Calculated properties

## Ti5Al4 in P6_3/mcm, on the lattice of Zr5Al4
DFT (r2SCAN) results
remark: doubtful
net magnetic moment: 0.33 μB/atom

## HfZr3Co4Ni4In4 in P-43m
DFT (LDA) results
net magnetic moment: 0.16 μB/atom

## BaNiC2O6 in R-3m
HISS results
remark: not the ground state
net magnetic moment: 0.20 μB/atom

## MnS2 in Fmm2
r²SCAN-L results
net magnetic moment: 0.97 μB/atom

## U3RuRh2Sn3 in P-6, +1.5% biaxial strain in the (0001) plane
BEEF-vdW results
net magnetic moment: 0.68 μB/atom

## infinite-layer YNiO2
PBEsol+U+SOC results
remark: doubtful
net magnetic moment: 0.04 μB/atom

## RuCo3CuAl3 in P4mm
BLYP results
net magnetic moment: 0.40 μB/atom

## U2O2Cl5 in Cmmm
DFT-PBEsol results
net magnetic moment: 0.33 μB/atom